{"formula": "ligand exchange between Ga(CH3)3 and SiH3N(CH3)2 to give Ga(N(CH3)2)(CH3)2 and SiH3CH3 in the gas phase", "xc": "transition-state theory with Eckart tunneling on ωB97M-V//ωB97X-D3(BJ)", "remark": "not checked against measurements", "log₁₀ of the rate coefficient in cm³ molecule⁻¹ s⁻¹ at 100 °C in the high-pressure limit": -24.1, "log₁₀ of the rate coefficient in cm³ molecule⁻¹ s⁻¹ at 200 °C in the high-pressure limit": -22.4, "log₁₀ of the rate coefficient in cm³ molecule⁻¹ s⁻¹ at 300 °C in the high-pressure limit": -21.3, "log₁₀ of the rate coefficient in cm³ molecule⁻¹ s⁻¹ at 400 °C in the high-pressure limit": -20.4}
{"formula": "metathesis reaction MoF5 + BH3 → MoHF4 + BH2F in the gas phase", "xc": "transition-state theory with Eckart tunneling on CCSD(T)//ωB97X-D3(BJ)", "remark": "not checked against measurements; in ωB97M-V at 300 °C it's limited by collisions, so only an upper bound; overstated, as the saddle lies below the reactants; its basis overbinds saddles with such heavy atoms, so the barrier is probably too low", "log₁₀ of the rate coefficient in cm³ molecule⁻¹ s⁻¹ at 100 °C in the high-pressure limit": -9.2, "log₁₀ of the rate coefficient in cm³ molecule⁻¹ s⁻¹ at 200 °C in the high-pressure limit": -9.2, "log₁₀ of the rate coefficient in cm³ molecule⁻¹ s⁻¹ at 300 °C in the high-pressure limit": -9.1, "log₁₀ of the rate coefficient in cm³ molecule⁻¹ s⁻¹ at 400 °C in the high-pressure limit": -9.1}
{"formula": "gas-phase reaction SiCl(CH3)3 + HOSiH2OSiH2OH → Si(CH3)3(OSiH2OSiH2OH) + HCl", "case": "second reactant: a molecular model of a pair of neighbouring silanols; surface modeled: silica", "xc": "transition-state theory with Eckart tunneling on PW6B95-D3(BJ)//ωB97X-D3(BJ)", "remark": "not checked against measurements; a proton relay through the neighboring OH wasn't searched, and can be far lower", "log₁₀ of the rate coefficient in cm³ molecule⁻¹ s⁻¹ at 100 °C in the high-pressure limit": -28.4, "log₁₀ of the rate coefficient in cm³ molecule⁻¹ s⁻¹ at 200 °C in the high-pressure limit": -25.9, "log₁₀ of the rate coefficient in cm³ molecule⁻¹ s⁻¹ at 300 °C in the high-pressure limit": -24.2, "log₁₀ of the rate coefficient in cm³ molecule⁻¹ s⁻¹ at 400 °C in the high-pressure limit": -23.1}
{"formula": "gas-phase ligand exchange Pt(CH3)3Cp + SiH2Cl2 → Pt(CH3)2CpCl + SiH2ClCH3", "xc": "transition-state theory with Eckart tunneling on PBE0-D3(BJ)//ωB97X-D3(BJ)", "remark": "not checked against measurements; part of the path wasn't followed, so the barrier may be higher", "log₁₀ of the rate coefficient in cm³ molecule⁻¹ s⁻¹ at 100 °C in the high-pressure limit": -39.7, "log₁₀ of the rate coefficient in cm³ molecule⁻¹ s⁻¹ at 200 °C in the high-pressure limit": -34.7, "log₁₀ of the rate coefficient in cm³ molecule⁻¹ s⁻¹ at 300 °C in the high-pressure limit": -31.4, "log₁₀ of the rate coefficient in cm³ molecule⁻¹ s⁻¹ at 400 °C in the high-pressure limit": -29.1}
{"formula": "bimolecular oxidative-addition reaction between Pt(CH2CHCH2)2(g) and H2(g) producing PtH2(CH2CHCH2)2(g)", "xc": "transition-state theory with Eckart tunneling on PBE0-D3(BJ)//ωB97X-D3(BJ)", "remark": "the same calculation in ωB97M-V missed its lab check on rates; may be far slower at low pressure", "log₁₀ of the rate coefficient in cm³ molecule⁻¹ s⁻¹ at 100 °C in the high-pressure limit": -22.1, "log₁₀ of the rate coefficient in cm³ molecule⁻¹ s⁻¹ at 200 °C in the high-pressure limit": -19.9, "log₁₀ of the rate coefficient in cm³ molecule⁻¹ s⁻¹ at 300 °C in the high-pressure limit": -18.5, "log₁₀ of the rate coefficient in cm³ molecule⁻¹ s⁻¹ at 400 °C in the high-pressure limit": -17.5}
{"formula": "metathesis reaction WO2Cl2 + Si2H6 → WH(O)2Cl + SiH3SiH2Cl in the gas phase", "xc": "transition-state theory with Eckart tunneling on r²SCAN-D4//ωB97X-D3(BJ)", "remark": "not checked against measurements", "log₁₀ of the rate coefficient in cm³ molecule⁻¹ s⁻¹ at 100 °C in the high-pressure limit": -29.1, "log₁₀ of the rate coefficient in cm³ molecule⁻¹ s⁻¹ at 200 °C in the high-pressure limit": -26.0, "log₁₀ of the rate coefficient in cm³ molecule⁻¹ s⁻¹ at 300 °C in the high-pressure limit": -24.0, "log₁₀ of the rate coefficient in cm³ molecule⁻¹ s⁻¹ at 400 °C in the high-pressure limit": -22.5}
{"formula": "homogeneous gas-phase silylation step Nb(CH3)3Cl2 + SiH4 → Nb(SiH3)(CH3)2Cl2 + CH4", "xc": "transition-state theory with Eckart tunneling on ωB97M-V//ωB97X-D3(BJ)", "remark": "not checked against measurements", "log₁₀ of the rate coefficient in cm³ molecule⁻¹ s⁻¹ at 100 °C in the high-pressure limit": -29.7, "log₁₀ of the rate coefficient in cm³ molecule⁻¹ s⁻¹ at 200 °C in the high-pressure limit": -26.3, "log₁₀ of the rate coefficient in cm³ molecule⁻¹ s⁻¹ at 300 °C in the high-pressure limit": -24.0, "log₁₀ of the rate coefficient in cm³ molecule⁻¹ s⁻¹ at 400 °C in the high-pressure limit": -22.4}
{"formula": "metathesis reaction RhCl(CO)2 + SiH(CH3)3 → RhH(CO)2 + SiCl(CH3)3 in the gas phase", "xc": "transition-state theory with Eckart tunneling on r²SCAN-D4//ωB97X-D3(BJ)", "remark": "not checked against measurements; overstated, as the saddle lies below the reactants", "log₁₀ of the rate coefficient in cm³ molecule⁻¹ s⁻¹ at 100 °C in the high-pressure limit": -9.5, "log₁₀ of the rate coefficient in cm³ molecule⁻¹ s⁻¹ at 200 °C in the high-pressure limit": -10.0, "log₁₀ of the rate coefficient in cm³ molecule⁻¹ s⁻¹ at 300 °C in the high-pressure limit": -10.8, "log₁₀ of the rate coefficient in cm³ molecule⁻¹ s⁻¹ at 400 °C in the high-pressure limit": -11.4}
{"formula": "the gas-phase oxidative addition Co(CO)2(NO) + Si2H6 → Co(SiH3)2(CO)2(NO)", "xc": "transition-state theory with Eckart tunneling on r²SCAN-D4//ωB97X-D3(BJ)", "remark": "the same calculation in ωB97M-V missed its lab check on rates; spin-contaminated; overstated, as the saddle lies below the reactants; may be far slower at low pressure", "log₁₀ of the rate coefficient in cm³ molecule⁻¹ s⁻¹ at 100 °C in the high-pressure limit": -10.9, "log₁₀ of the rate coefficient in cm³ molecule⁻¹ s⁻¹ at 200 °C in the high-pressure limit": -11.7, "log₁₀ of the rate coefficient in cm³ molecule⁻¹ s⁻¹ at 300 °C in the high-pressure limit": -12.2, "log₁₀ of the rate coefficient in cm³ molecule⁻¹ s⁻¹ at 400 °C in the high-pressure limit": -12.6}
{"formula": "the gas-phase abstraction Ir(acac)(cod) + OH → Ir(CH3C(O)CHC(CH2)O)(cod) + H2O", "case": "acac: acetylacetonate, cod: 1,5-cyclooctadiene", "xc": "transition-state theory with Eckart tunneling on r²SCAN-D4//ωB97X-D3(BJ)", "remark": "not checked against measurements; part of the path wasn't followed, so the barrier may be higher; overstated, as the saddle lies below the reactants", "log₁₀ of the rate coefficient in cm³ molecule⁻¹ s⁻¹ at 100 °C in the high-pressure limit": -9.3, "log₁₀ of the rate coefficient in cm³ molecule⁻¹ s⁻¹ at 200 °C in the high-pressure limit": -9.5, "log₁₀ of the rate coefficient in cm³ molecule⁻¹ s⁻¹ at 300 °C in the high-pressure limit": -10.0, "log₁₀ of the rate coefficient in cm³ molecule⁻¹ s⁻¹ at 400 °C in the high-pressure limit": -10.5}
{"formula": "the gas-phase reaction HfCpCl3 + Si(OH)(OSiH3)3 → Hf(OSi(OSiH3)3)CpCl2 + HCl", "case": "second reactant: a molecular model of a lone silanol; surface modeled: silica", "xc": "transition-state theory with Eckart tunneling on PW6B95-D3(BJ)//ωB97X-D3(BJ)", "remark": "not checked against measurements; overstated, as the saddle lies below the reactants", "log₁₀ of the rate coefficient in cm³ molecule⁻¹ s⁻¹ at 100 °C in the high-pressure limit": -16.4, "log₁₀ of the rate coefficient in cm³ molecule⁻¹ s⁻¹ at 200 °C in the high-pressure limit": -16.8, "log₁₀ of the rate coefficient in cm³ molecule⁻¹ s⁻¹ at 300 °C in the high-pressure limit": -16.9, "log₁₀ of the rate coefficient in cm³ molecule⁻¹ s⁻¹ at 400 °C in the high-pressure limit": -17.0}
{"formula": "homogeneous gas reaction MoOCl4 + CH3OH → Mo(CH3O)(OH)Cl4 (addition route)", "xc": "transition-state theory with Eckart tunneling on ωB97M-V//ωB97X-D3(BJ) (ωB97X-V for some structures)", "remark": "not checked against measurements; may be far slower at low pressure", "log₁₀ of the rate coefficient in cm³ molecule⁻¹ s⁻¹ at 100 °C in the high-pressure limit": -28.2, "log₁₀ of the rate coefficient in cm³ molecule⁻¹ s⁻¹ at 200 °C in the high-pressure limit": -25.4, "log₁₀ of the rate coefficient in cm³ molecule⁻¹ s⁻¹ at 300 °C in the high-pressure limit": -23.5, "log₁₀ of the rate coefficient in cm³ molecule⁻¹ s⁻¹ at 400 °C in the high-pressure limit": -22.1}